DFT results

* Cd₂Ca₂SbAsI₂ (Fmm2): DFT-PBE longest distance from As to its first shell of neighbours 2.863 Å
* GeAs₂S₂Te₂ (Cm), 2 GPa: DFT-PBEsol (remark: doubtful: the result may have an error that comes from the set-up or the analysis) longest distance from As to its first shell of neighbours 3.098 Å
* Al₇PAs₆ (Imm2), -1% biaxial strain parallel to (001): DFT-PBE longest distance from As to its first shell of neighbours 2.478 Å, strain normal to the (001) plane 0.942 %
* In4As3Sb (Cm), +1% biaxial strain in the (001) plane: DFT-PBEsol longest distance from As to its first shell of neighbours 2.694 Å, strain normal to the (001) plane -0.957 %
* ordered AlP₀.₂₅As₀.₂₅Sb₀.₅ (Cm), +1% biaxial strain parallel to (100): DFT-PBEsol longest distance from As to its first shell of neighbours 2.565 Å, strain normal to the (100) plane -0.540 %
* Mg3PAs (Cmme), -2% biaxial strain in the (100) plane: DFT-PBE longest distance from As to its first shell of neighbours 2.676 Å, strain normal to the (100) plane 1.177 %
* RuAs₄ (P2₁/c), +2% biaxial strain parallel to (100): DFT-PBE longest distance from As to its first shell of neighbours 2.626 Å, strain normal to the (100) plane -1.708 %
* ordered In₀.₅Al₀.₅As₀.₅Sb₀.₅ (Pmm2), -1.2% biaxial strain parallel to (001): DFT-PBE longest distance from As to its first shell of neighbours 2.676 Å, strain normal to the (001) plane 1.200 %
* Al3GaSb2As2 (Fmm2), +0.8% biaxial strain in the (001) plane: DFT-PBE longest distance from As to its first shell of neighbours 2.555 Å, strain normal to the (001) plane -0.738 %
* PbAs₂S₄ (Pnma), uniaxial [001] strain of -1.5%: DFT-PBE longest distance from As to its first shell of neighbours 2.755 Å, mean transverse strain 0.395 %
* Zn₂As₃I (C2/c), uniaxial [010] strain of +1.5%: DFT-PBE longest distance from As to its first shell of neighbours 2.559 Å, mean transverse strain -0.399 %
* In₇PAs₃Sb₃ (Imm2), -2% biaxial strain parallel to (001): DFT-PBE longest distance from As to its first shell of neighbours 2.690 Å, strain normal to the (001) plane 2.115 %